When Mo/h-BN free-standing monolayer with a pentagon-heptagon grain boundary, tilt angle 21.8°, homoelemental B-B bonds (one Mo atom) (where it lands from above) is calculated with r2SCAN+rVV10 (remark: this method missed its lab check), the height above the mid-plane of the sheet is 2.59 Å. We ran transition-state theory on HSE06-D3(BJ)//r2SCAN+rVV10 on the reaction OH* + Hacac → acac* + H2O (Hacac = acetylacetone (enol)) on OH-terminated amorphous HfO2 (6.7 OH nm⁻²) (1.19 nm² cell, gas at 10 Pa) (remark: not checked against measurements; one patch of a glass that a learned potential made) and found that its E_a,des of the gaseous product at 250 °C (Arrhenius) is 0.51 eV and its lg(k_des/s⁻¹) for gaseous product desorption, T = 250 °C is 11.3. We ran a collision-limit estimate on ωB97M-V//PBE0-D3(BJ) on the gas-phase reaction [BeEt2]2 → 2 BeEt2 (remark: not checked against measurements) and found that its log10 k_∞ (s⁻¹), upper bound, 200 °C is 9.7, its log10 k_∞ (s⁻¹), upper bound, 300 °C is 11.4 and its log10 k_∞ (s⁻¹), upper bound, 400 °C is 12.7. When the ring opening of adsorbed cyclo[CCCHCHCH] to adsorbed CHCHCHCC on the Si-terminated (011) surface of PtSi (lattice parameters b < a < c) is calculated with harmonic transition-state theory on optB88-vdW//rev-vdW-DF2 (remark: the same calculation in rev-vdW-DF2 missed its lab check on barriers), the log10(k_f/s⁻¹) at 200 °C is -12.6, the log10(k_f/s⁻¹) at 300 °C is -8.1 and the log10(k_f/s⁻¹) at 400 °C is -4.9. When the F_O-N_O complex in ordered Hf0.5Zr0.5O2 (No. 7) (polar orthorhombic phase, Hf and Zr in alternate (001) planes, charge -2, on the O site with 2 Zr at 2.04 to 2.16 Å and 1 Hf at 2.13 Å and the O site with 2 Hf at 2.12 to 2.24 Å and 2 Zr at 2.15 to 2.26 Å, atom: Zr with 5 O at 2.11 to 2.29 Å, 1 N at 2.13 Å and 1 F at 2.23 Å, 2.1 Å from the defect) is calculated with PBEsol ΔSCF on r2SCAN geometries (remark: such values missed their lab check, which had only other elements), the Zr 3d binding energy shift with respect to the pristine bulk is -1.51 eV. We ran RPBE on rescaled PBEsol geometries on the (210) surface of ruthenium aluminide (RuAl) (No. 221) (unreconstructed, vicinal to (110), lowest-energy edge termination in PBEsol at midway chemical potentials, whose least coordinated atom is Al with 8 neighbours, with 0.5 more Al atoms per period than the crystal and its terraces would have) (remark: not checked against measurements) and found that its surface energy σ (chemical potentials midway between the pure elements' limits) is 1.8 J m-2. We ran r2SCAN-D4//ωB97X-D3(BJ) on gaseous Mo(NtBu)2Cl (name: bis(tert-butylimido)chloromolybdenum) (remark: not checked against measurements) and found that its vertical IE is 7.64 eV, its AIE is 7.16 eV, its vertical electron affinity EA_v is 1.25 eV, its electron affinity E(optimized neutral) − E(optimized anion) is 1.44 eV and its negative-ion vertical detachment energy is 1.44 eV. When amorphous InGaZnO4 (cooled at 3 K/ps) is calculated with DFT-HSE06 (remark: a learned potential made the glass; this method's gaps are too narrow, to judge by measurements; larger cells give narrower gaps), the calculated E_g (incl. band tails) is 2.59 eV.